* surface-bound CHCCHCHC on aluminum-terminated θ-CuAl<sub>2</sub>(001): RPBE//rev-vdW-DF2 (remark: the same calculation in rev-vdW-DF2 missed its lab check) ΔE<sub>form</sub> (ref. CH<sub>4</sub>(g) and H<sub>2</sub>(g)) 6.94 eV
* an O vacancy holding one H in amorphous In-Ga-Zn oxide (In:Ga:Zn = 1:1:4), mean over sites, Fermi level at the conduction band minimum, against ½O2 and ½H2: HSE06 (relaxed in HSE06) (remark: a learned potential made the glass; not checked against measurements; some of its traps are shallow in r2SCAN, and may ionise in a larger cell) ΔE<sub>f</sub> (charge -1) 4.51 eV
* interstitial O in amorphous In-Ga oxide (In:Ga = 3:1), at a site where it rests at charge 0 as a peroxide ion, with O bonded to In at 2.18 Å, In at 2.20 Å, In at 2.37 Å, and O bonded to Ga at 2.14 Å, In at 2.19 Å, Fermi level at the conduction band minimum, against ½O2: HSE06 (relaxed in HSE06) (remark: a learned potential made the glass; not checked against measurements, and a related check on crystals missed; one site in one model) ΔE<sub>f</sub> (charge 0) 1.02 eV, ΔE<sub>f</sub> (charge -1) 1.28 eV
* COOH adsorbed on Cu(111): optB88-vdW//rev-vdW-DF2 (remark: the same calculation in rev-vdW-DF2 missed its lab check) formation energy (gas-phase references: H<sub>2</sub>O, CH<sub>4</sub>, H<sub>2</sub>) 2.04 eV
* Rh(C2H5)F2 adsorbed on Al/Rh-terminated RhAl(110): rev-vdW-DF2 (remark: this method missed its lab check) energy of formation from Rh(s), CH<sub>4</sub>(g), HF(g) and H<sub>2</sub>(g) 0.61 eV
* NH<sub>2</sub> on Cl/Rh(111) at an Cl precoverage of 4.0 atoms/nm², simulation cell of 1.01 nm² in the surface plane: r²SCAN+rVV10//rev-vdW-DF2 (remark: the same calculation in rev-vdW-DF2 missed its lab check on clean surfaces; the slab's lower magnetic state isn't used) ΔE<sub>form</sub> (ref. NH<sub>3</sub>(g) and H<sub>2</sub>(g)) -0.47 eV, shift in adsorption energy vs. the clean surface (positive if weaker) 0.10 eV
* N on O's site in amorphous InGaZnO4, at an O site originally bonded to Ga at 1.89 Å, Zn at 2.07 Å, In at 2.13 Å, Zn at 2.15 Å, Fermi level at the conduction band minimum, against ½N2 and ½O2: HISS (remark: a learned potential made the glass; not checked against measurements, and a related check on crystals missed; one site in one model) ΔE<sub>f</sub> (charge +1) 5.92 eV, ΔE<sub>f</sub> (charge -1) 3.85 eV
* CHCCH on the silicon-terminated PtSi(011) surface, Miller index referred to axes b < a < c: rev-vdW-DF2 (remark: this method missed its lab check) ΔE<sub>form</sub> (ref. CH<sub>4</sub>(g) and H<sub>2</sub>(g)) 3.85 eV
* CH3NC(CH3)(O)NCH3 adsorbed on Ru(10-11): rev-vdW-DF2 (remark: this method missed its lab check) reaction energy of formation from gaseous CH<sub>4</sub>, NH<sub>3</sub>, H<sub>2</sub>O and H<sub>2</sub> 2.50 eV
* F-for-O substitution in amorphous Ga-Zn oxide with 1 Ga to every 2 Zn, O site originally coordinated by Ga (1.87 Å) and three Zn (1.99, 2.20, 2.21 Å), E<sub>F</sub> at the CBM, referenced to ½F<sub>2</sub> and ½O<sub>2</sub>: HSE06 (relaxed in HSE06) (remark: a learned potential made the glass; not checked against measurements; one site in one model) ΔE<sub>f</sub> (charge +1) -0.35 eV, ΔE<sub>f</sub> (charge -1) -0.38 eV
* BH2 adsorbed on Mo(110) precovered with 1.7 (CH3)3CN per nm², 1.75 nm² cell: optB88-vdW//rev-vdW-DF2 (remark: the same calculation in rev-vdW-DF2 missed its lab check on clean surfaces) ΔE<sub>form</sub> (ref. BH<sub>3</sub>(g) and H<sub>2</sub>(g)) -2.40 eV
* CH<sub>3</sub>N* on Al-terminated Al<sub>3</sub>Ti(110): r²SCAN+rVV10//rev-vdW-DF2 (remark: the same calculation in rev-vdW-DF2 missed its lab check) formation energy (gas-phase references: CH<sub>4</sub>, NH<sub>3</sub>, H<sub>2</sub>) 0.00 eV